Simulation summary

TiP2 (Pnma); r²SCAN; ρ(300 K) 47.0 μΩ-cm